First-principles data

trigonal NdGeTaO₆ (P312); r2SCANh; ΔEf: -2.90 eV/atom
tetragonal NdPaO₄ (I4₁/amd); r2SCANh; ΔEf: -3.98 eV/atom
monoclinic CuTaO₃ (C2/m); r2SCAN+U; ΔEf: -2.38 eV/atom
cubic NaBiTeSe (F-43m); r2SCAN+rVV10; ΔEf: -0.74 eV/atom
orthorhombic NiGa₂O₄ (Imma); r2SCAN+U; ΔEf: -1.85 eV/atom
tetragonal LuSc₅Au₆Sb₈ (I-4); DFT-r2SCAN; ΔEf: -0.70 eV/atom
orthorhombic NaBa₂Ir (Cmcm); optB86b-vdW; ΔEf: -0.03 eV/atom
hexagonal AgZnAl₄ (P6₃/mmc); DFT-r2SCAN; ΔEf: 0.01 eV/atom